Within DFT-PBEsol, the (0001) face of ReRu3 (P63/mmc) (8.6 Å film) is found to have a workfunction of 5.09 eV.
The (101) surface of RbFe2Bi2 (I4/mmm) (7.0 Å film) was studied in DFT-PBE, where its workfunction equals 2.74 eV.
The (100) face of GeNiPdSi (Pmn21) (5.1 Å film) was studied in DFT-r2SCAN, where its workfunction equals 4.50 eV.
Within DFT-r2SCAN, the (11-20) face of HfTa (R-3m) (7.6 Å film) is found to have a workfunction of 3.39 eV.
A sheet of 1T-TiSe2 (P-3m1) (5 layers) was studied in PBE+D3(BJ), where its workfunction equals 5.33 eV.
Within DFT-r2SCAN, the (11-20) face of PdSeTe (P3m1) (9.8 Å film) is found to have a workfunction of 4.68 eV.
The (110) face of AgLi2Pb (F-43m) (4.7 Å film) was studied in DFT-PBEsol, where its workfunction equals 3.82 eV.
The (111) face of Al2Ti (Fm-3m) (14.2 Å film) was studied in vdW-DF-cx (remark: doubtful: the cells may differ in a second way, such as a distortion that only some of them made, so their differences needn't come from the stated change), where its workfunction equals 2.64 eV.
Within vdW-DF, the (101) face of B2Ir2Zn (I4/mmm) (8.7 Å film) is found to have a workfunction of 4.08 eV.
Within DFT (LDA), the (100) face of CN2Nb3 (C2/m) (14.1 Å film) is found to have a workfunction of 3.91 eV.
Within DFT-PBEsol, the (11-20) face of CuIr (P-6m2) (5.3 Å film) is found to have a workfunction of 5.14 eV.
Within DFT (LDA), a film with its surfaces parallel to the (111) planes of copper (about 10 Å thick, with In for the outermost Cu) is found to have a workfunction of 3.27 eV.